Computed values

rhombohedral Bi2MnSe4 by r²SCAN+rVV10 → ΔHf -0.56 eV per atom